[r2SCAN+U] olivine ferric phosphate: rms vibrational amplitude of iron along a single axis at T = 0 K = 0.040 Å, rms vibrational amplitude of phosphorus along a single axis at T = 0 K = 0.040 Å, rms vibrational amplitude of oxygen along a single axis at T = 0 K = 0.056 Å
[r2SCAN meta-GGA] scandium gallium oxide ScGaO3 (C2/c): rms vibrational amplitude of scandium along a single axis at T = 0 K = 0.041 Å, rms vibrational amplitude of gallium along a single axis at T = 0 K = 0.036 Å, rms vibrational amplitude of oxygen along a single axis at T = 0 K = 0.054 Å